{"compound": "Pca2_1 HfO₂ (001) slab in vacuum (6 cation layers)", "system": "polar direction c, 1×2 lateral cell, positive face capped with 2 OH⁻ and negative face with 2 H⁺, 2 Lu atoms on the Hf sublattice and 1 vacant O site per 52 Å² cell, dopants confined to the outermost cation layer of the negative-polarity face", "method": "r2SCAN on r2SCAN+rVV10 geometries", "remark": "not checked against measurements", "solution energy of Lu taking up bixbyite Lu₂O₃ and giving off monoclinic HfO₂ [eV per Lu]": -0.273}